DFT results

HISS predicts that CaHgAs (C2/m) has a calculated band gap of 0.79 eV.

DFT-PBEsol gives Zr₃TiS (Pm3̄m) a formation enthalpy of -0.42 eV per atom.

DFT-r2SCAN predicts that YNiIn (P-62m) (+1% biaxial strain in the (10-10) plane) has a mean atomic volume of 20.2 Å³ per atom.

DFT-PBEsol gives La₄Zn₂Al (R3̄m) a bulk modulus B of 42 GPa.